DFT results

RbBi2 [Fd-3m] / PBEsol with the coupling to phonons / Sommerfeld coefficient 5.76 mJ/(mol K²)
Y4SiSb2Br [I4/mmm] / PBEsol with the coupling to phonons / Sommerfeld coefficient 6.64 mJ/(mol K²)
LaCuSn$_3$ [I4mm, no. 107] / PBEsol with the coupling to phonons / Sommerfeld coefficient 9.38 mJ/(mol K²)
YRh$_6$Si$_3$B [P$\bar{6}$m2, no. 187] / PBEsol with the coupling to phonons / Sommerfeld coefficient 12.39 mJ/(mol K²)